| formula | system | theory | remark | result |
|---|---|---|---|---|
| a free-standing (011) film of 8 cation layers cut from polar orthorhombic (Pca21) Hf0.5Zr0.5O2 | polar axis c, Hf and Zr in alternate planes, with 1 H2O taken up on each face per 37 Å² cell | r2SCAN+rVV10 | the same calculation in HSE06 missed its lab check; it may have no barrier to the lower form; sensitive to the arrangement of H; only metastable; the k-mesh can miss a band edge | bulk-based ionization potential (IP) of the positive polar face 5.94 eV; ionisation energy I from bulk E_v at the surface with negative bound charge 7.95 eV |
| m-ZrO2 (-101) slab in vacuum (P21/c, 6 cation layers) | adsorbate-free | r2SCAN+rVV10 | the same calculation in HSE06 missed its lab check; the k-mesh can miss a band edge | ionization energy from the bulk VBM averaged over both surfaces 6.77 eV |
| free-standing (001) slab of nonpolar orthorhombic (Pbcn) HfO2 with 4 cation layers | indices defined for lattice constants 4.9, 5.7, 5.2 Å, nothing adsorbed | one-shot HSE06 on r2SCAN+rVV10 orbitals and geometries | this method missed its lab check; the k-mesh can miss a band edge | ionization energy from the bulk VBM averaged over both surfaces 8.44 eV |